Calculated properties

Within r2SCAN meta-GGA, Na2BaCuV2O8 (space group C2/c) (at 300 K) is found to have a lattice thermal conductivity of 1.8 W/(m K), an isotopically pure lattice thermal conductivity of 1.8 W/(m K), a lattice thermal conductivity in 100 nm grains of 1.5 W/(m K), a lattice thermal diffusivity of 0.74 mm²/s, an isochoric heat capacity of 2.42 MJ/(m³ K) and a heat capacity weighted anharmonic linewidth percent of frequency of 3.8.

Holes in BeO (space group P42/mnm) was studied in r²SCAN+SOC, where its Seebeck coefficient at 300 K (doping 1e+18 per cm³) equals 644 μV/K, its Seebeck coefficient at 300 K (doping 1e+19 per cm³) equals 446 μV/K, its Seebeck coefficient at 300 K (doping 1e+20 per cm³) equals 253 μV/K and its Seebeck coefficient at 300 K (doping 1e+21 per cm³) equals 101 μV/K.

Sr₄LaO₁₀B₃ (space group Cm) was studied in r2SCAN meta-GGA, where its strongest infrared line equals 1228 cm-1, its strongest infrared line's intensity equals 3270 km/mol, its total infrared intensity equals 12877 km/mol and its highest polar longitudinal frequency equals 1323 cm-1.

InYF₆ (space group Fm-3m) was studied in r2SCAN meta-GGA, where its strongest infrared line equals 495 cm-1, its strongest infrared line's intensity equals 1777 km/mol, its total infrared intensity equals 2429 km/mol and its highest polar longitudinal frequency equals 599 cm-1.